crystal; system; method; remark; shortest Al-Ir distance (adsorbate Al, surface Ir) [Å]; minimum Al-Al bond length between adsorbate and surface [Å]; shortest H-Ir distance (adsorbate H, surface Ir) [Å]; length of the Al–C bond in the adsorbed state [Å]; length of the C–H bond in the adsorbed state [Å]; length of the Al–H bond in the adsorbed state [Å]
AlH(CH3) adsorbed on the F-precovered (9.8 nm⁻²), Al/Ir-terminated IrAl(110) surface; 1.02 nm² surface supercell; rev-vdW-DF2; "the surface itself rearranges; the layer rearranges into a higher form than its reference, and a lower one may exist; the layer has a lower arrangement that the search missed; the search may have missed a lower arrangement of the layer; may include a further rebuilding of the surface"; 2.64; 2.88; 1.63; 1.92; 1.10; 1.94